Computed values

compound & system & method & remark & 0 K thermochemical threshold energy [eV] \\
\hline
reaction ZrF4(py)(g) + e⁻ → ZrF3(py)(g) + F⁻(g) & py: pyridine & PBE0-D3(BJ)//ωB97X-D3(BJ) & not checked against measurements & 3.04 \\